According to r2SCAN, monoclinic Ba$_{2}$Pt$_{2}$Au [C2/c, No. 15] has an average volume per atom of 26 Å^3/atom.
At the r2SCAN+rVV10 level, monoclinic Zn$_{2}$(O$_{2}$)F$_{4}$ [C2/m, No. 12] shows an electron effective mass along the a axis of 2.9 mₑ and an electron effective mass along b of 6.4 mₑ.
According to r2SCAN shifted to the HSE06 gap, trigonal RhRuF$_{6}$ [P312, No. 149] has a calculated absorption onset relative to the band gap of 0.04 eV, a photon energy at which the direct absorption coefficient reaches 10 μm⁻¹ of 2.62 eV, an α$_{dir}$(589 nm) of 0.00 per μm and an ideal solar conversion efficiency of a 0.5 micron thick PV cell without phonon-assisted absorption of 11.4 %.
According to r2SCAN, BaNi2P4 [I4/mmm] has a lightness in the CIE L*a*b* color space of 70, an a* of 0.00, a b* of 3 and a CIELAB chroma of 3.
According to r2SCAN, Sc4Hf3ZrN8 [R-3m] has a (ρλ)_max (worst transport axis) of 11.5 ×10⁻¹⁶ Ω m².
At the r2SCAN level, monoclinic Sr$_{2}$Pd$_{3}$Zn$_{2}$ [C2/m, No. 12] shows a density of states at the Fermi level of 0.40 per eV per atom.
At the r2SCAN+rVV10 level, orthorhombic CsAgSe [Cmcm, No. 63] shows an E$_{form}$ of -0.8 eV per atom.
According to r2SCAN, Rh5Si3 [Pbam] has an interband contribution to ε$_{2}$ at 0.5 eV of 54, an interband contribution to ε$_{2}$ at 0.75 eV of 42, an interband contribution to ε$_{2}$ at 1 eV of 31, an interband contribution to ε$_{2}$ at 1.25 eV of 29, an interband contribution to ε$_{2}$ at 1.5 eV of 25 and an interband contribution to ε$_{2}$ at 2 eV of 27.
At the r2SCAN level, orthorhombic LaPS [Pnma, No. 62] shows a m*$_{DOS}$ (electrons) of 0.36 mₑ, an effective conduction band density of states (300 K) of 5.5e+18 cm⁻³, a ΔE to next CB of 0.39 eV, a hole eff. mass of 2.6 mₑ, a m$_{h}$* (DOS) of 4.0 mₑ and a 300 K effective density of valence-band states N$_{V}$ of 2e+20 cm⁻³.
According to r2SCAN+rVV10, monoclinic Sc$_{3}$In$_{2}$Te$_{6}$ [C2/m, No. 12] has a 450 nm reflectance of 43 %, a 550 nm reflectance of 42 %, a 633 nm reflectance of 40 % and a 650 nm reflectance of 39 %.
At the r2SCAN level, orthorhombic LaPtGa [Pnma, No. 62] shows an interband contribution to ε$_{2}$ at 3 eV of 11 and an interband contribution to ε$_{2}$ at 5 eV of 9.5.
According to r2SCAN, orthorhombic MgCuGa$_{2}$ [Cmcm, No. 63] has a mean Bader basin volume V$_{Bader}$ of Mg of 6.4 Å³, a mean Bader basin volume V$_{Bader}$ of Cu of 17.8 Å³ and a mean Bader basin volume V$_{Bader}$ of Ga of 19.7 Å³.